Simulation summary

Fe2Pd6Cu (space group #69) by DFT-r2SCAN -> energy of formation -0.16 eV/atom
C26H34Br4Ru2 (space group #2) by r2SCAN+rVV10 shifted to the HSE06 gap -> refractive index at 589 nm (at 35° from a) 1.81, refractive index at 589 nm (at 33° from c) 1.89, refractive index at 589 nm (at 48° from b) 1.97
CrF3·2H2O (space group P21/c) by r2SCAN+U+rVV10 -> mean Bader charge (Cr) 2.05 e, mean Bader charge (O) -1.24 e, mean Bader charge (H) 0.66 e, mean Bader charge (F) -0.74 e
TlMgMnCl5 (space group #15) by r2SCAN+U+rVV10 -> band centre from the valence band top (filled shells, Cl 3p) -2.02 eV